DFT results

trigonal AlSnS₂ (space group P3m1) by r2SCAN+rVV10 -> density of electronic states at εF 0.13 per eV per atom
tetragonal NdAu₂Si₂ (space group I4/mmm) by r2SCAN -> density of electronic states at εF 0.24 per eV per atom